Computed values

Compound	System	Functional	Remark	Co solute magnetic moment [Bohr magnetons]
Co at the Σ3 (111)[1-10] symmetric tilt grain boundary (coherent twin) in fcc Cu	substituting for Cu, 1.51 solute atoms per nm²	LDA	the solute's site lies off the boundary plane	0.99
CsCl-type NiAl Σ3 (111)[1$\bar{1}$0] symmetric tilt boundary with Co replacing Al	7.04 solute atoms per nm²	LDA	-	1.26